DFT (r2SCAN) run on DyTl₂In [No. 123] (remark: 4f moments left out) finished: net magnetic moment μ = 0.0 μB per atom
DFT (PBEsol) run on ThNiAl [No. 189] finished: volumetric mass density = 9.34 g cm⁻³, D(EF) = 0.41 per eV per atom
PBEsol, from the optical spectrum run on ZrNb₃Sn₂C₂ [No. 156], wavelength: 450, thickness: 10 finished: free-carrier plasma energy = 4.81 eV
r2SCAN+rVV10 run on KSrBiBr2 [P4/nmm] finished: formation energy = -1.7 eV atom⁻¹
DFT (r2SCAN) run on Ti₃Rh₅ [No. 55] finished: volumetric mass density = 9.52 g cm⁻³, energy above the convex hull of competing phases = -45 meV/atom, cohesive energy Ec = 5.99 eV atom⁻¹, D(EF) = 0.49 per eV per atom
DFT (r2SCAN) run on CsCuHfS₃ [No. 63] finished: net magnetic moment μ = 0.0 μB per atom
DFT (r2SCAN) run on AgPbScS3 [Imm2] (remark: without LO-TO splitting) finished: highest Γ-point phonon frequency = 280 1/cm
r2SCAN+rVV10 run on CsP₂ [No. 63] finished: transport spin polarisation Pt (negative for minority spin) = 0.0 %, square root of the Fermi-surface average of v_F² = 6.06 10⁵ m/s, ħω_p (minimum over directions) = 0.27 eV, resistivity–mean free path product = 65.5 10⁻¹⁶ Ω m², resistivity × electron MFP, best axis = 24.4 10⁻¹⁶ Ω m², largest principal plasma frequency = 3.53 eV
DFT (r2SCAN) run on NbMoSn [No. 63] finished: volumetric mass density = 9.41 g cm⁻³, energy above the convex hull of competing phases = 126 meV/atom, cohesive energy Ec = 5.08 eV atom⁻¹, D(EF) = 0.81 per eV per atom
r2SCAN+U run on Li₄Ni₃Ti₂O₉ [No. 12] (remark: the magnetic order is undecided) finished: net magnetic moment μ = 0.3 μB per atom
r2SCAN, of the electrons alone, at long wavelengths run on Cs2Ag2ZrTe4 [C222] finished: RI = 2.338, double refraction = 0.177
r2SCAN+rVV10 run on KNa₂BP₂ [No. 12] finished: mean atomic volume = 25 Å³/atom